Computed values

Calculations on the (100) facet of lautite (CuAsS) [Pnma] (d_slab = 22.9 Å) with r²SCAN yield an ionisation energy of 4.44 eV.